Computed values

Ti3GeO8 (Cmmm)
functional: HSE06, on the structure from r²SCAN
electronic contribution to the relative permittivity at the HSE06 level: 5.50

BaSn2O3 (Cmcm)
functional: HSE06, on the structure from r²SCAN+rVV10
electronic contribution to the relative permittivity at the HSE06 level: 4.72

Gd2ZrO5 (C2/c)
functional: HSE06, on the structure from r²SCAN
electronic contribution to the relative permittivity at the HSE06 level: 4.07

GdBO3 (C2/c)
functional: HSE06, on the structure from r²SCAN
electronic contribution to the relative permittivity at the HSE06 level: 3.32

ZnAlSbTe (R3m)
functional: HSE06, on the structure from r²SCAN+rVV10
electronic contribution to the relative permittivity at the HSE06 level: 8.64

Ba2Zn7F18 (P-1)
functional: HSE06, on the structure from r²SCAN
electronic contribution to the relative permittivity at the HSE06 level: 2.34

Ba3In2O6 (I4/mmm)
functional: HSE06, on the structure from r²SCANh
electronic contribution to the relative permittivity at the HSE06 level: 3.94

orthorhombic barium orthosilicate
functional: HSE06, on the structure from r²SCAN+rVV10
electronic contribution to the relative permittivity at the HSE06 level: 3.26

wurtzite-stannite Cu2CdGeS4 (Pmn21)
functional: HSE06, on the structure from r²SCANh
electronic contribution to the relative permittivity at the HSE06 level: 6.48

LiCr(PO4)F (P-1)
functional: HSE06, on the structure from r²SCAN+rVV10
electronic contribution to the relative permittivity at the HSE06 level: 2.98

MgTiN2 (R-3m)
functional: HSE06, on the structure from r²SCANh
electronic contribution to the relative permittivity at the HSE06 level: 8.55

cubic aluminum trifluoride
functional: HSE06, on the structure from r²SCAN
electronic contribution to the relative permittivity at the HSE06 level: 1.83